First-principles data

pyrite iridium(IV) selenide by DFT-r2SCAN → shear modulus 68 GPa, Young's modulus 177 GPa
Mg24HgZn7O32 in P4/mmm by DFT-r2SCAN → shear modulus 110 GPa, Young's modulus 271 GPa
Ba3Sr3Bi2N2 in P63/mmc by r²SCAN+rVV10 → shear modulus 32 GPa, Young's modulus 75 GPa
ScReC2 in P63/mmc by DFT-r2SCAN → shear modulus 197 GPa, Young's modulus 481 GPa
ScPtP in Pnma by DFT-r2SCAN → shear modulus 69 GPa, Young's modulus 179 GPa
Hf2CO2 in P-3m1 by r²SCAN+rVV10 → shear modulus 129 GPa, Young's modulus 330 GPa
RhPtGe4 in P4/mmm by DFT-r2SCAN → shear modulus 23 GPa, Young's modulus 66 GPa
PtGaSe in P213 by r²SCAN+rVV10 → shear modulus 14 GPa, Young's modulus 39 GPa
Mn5Ge2Si in Cmcm by DFT-r2SCAN → shear modulus 72 GPa, Young's modulus 182 GPa
Sc2PdAu in Fm-3m by DFT-r2SCAN → shear modulus 34 GPa, Young's modulus 93 GPa
scandium sesquisulfide in C2/m by DFT-r2SCAN → shear modulus 28 GPa, Young's modulus 69 GPa
In3GaO6 in Pna21 by DFT-r2SCAN → shear modulus 56 GPa, Young's modulus 149 GPa
Li2Zn5TiS8 in P-4 by DFT-r2SCAN → shear modulus 24 GPa, Young's modulus 63 GPa
ordered Cs0.5K0.5Si in I41/acd by r²SCAN+rVV10 → shear modulus 7 GPa, Young's modulus 18 GPa
Ba3Ta4O12 in Im-3m by DFT-r2SCAN → shear modulus 121 GPa, Young's modulus 302 GPa
ordered Ba0.5Sr0.5Hf0.25Zr0.75O3 in P21/c by DFT-r2SCAN → shear modulus 92 GPa, Young's modulus 231 GPa
Na3Sr2SbO6 in Fddd by DFT-r2SCAN → shear modulus 51 GPa, Young's modulus 128 GPa
RbHf4N5 in R-3m by DFT-r2SCAN → shear modulus 107 GPa, Young's modulus 268 GPa
Mn2Pt5Cu in Cmmm by DFT-r2SCAN → shear modulus 84 GPa, Young's modulus 222 GPa
vanadium(IV) oxide in I4/m by DFT-r2SCAN → shear modulus 50 GPa, Young's modulus 134 GPa
Co10Ni2BP11 in Pm by DFT-PBEsol → shear modulus 116 GPa, Young's modulus 297 GPa
Si4Te5Se3 in P21/c by DFT-r2SCAN → shear modulus 6 GPa, Young's modulus 15 GPa
Cu6PtTe6 in P-31m by r²SCAN+rVV10 → shear modulus 19 GPa, Young's modulus 50 GPa
NaSi2N3 in Cmc21 by DFT-r2SCAN → shear modulus 125 GPa, Young's modulus 311 GPa
BiAl2O3F3 in P31m by r²SCAN+rVV10 → shear modulus 48 GPa, Young's modulus 119 GPa
CaTa2F12 in R-3 by r²SCAN+rVV10 → shear modulus 12 GPa, Young's modulus 29 GPa
Sr2SnSe3 in C2/c by DFT-r2SCAN → shear modulus 28 GPa, Young's modulus 69 GPa
ferripyrophyllite (FeSi2O5(OH)) in P-1 by r²SCAN+U+rVV10 → shear modulus 33 GPa, Young's modulus 83 GPa
BaLaNi4In4 in P2/m by DFT-PBEsol → shear modulus 29 GPa, Young's modulus 75 GPa
Ta2BSe2 in R-3m by r²SCAN+rVV10 → shear modulus 45 GPa, Young's modulus 114 GPa
Cu4PSe4I in I-4 by DFT-r2SCAN → shear modulus 28 GPa, Young's modulus 73 GPa
Ta2V4O15 in P4/n by DFT-r2SCAN → shear modulus 44 GPa, Young's modulus 99 GPa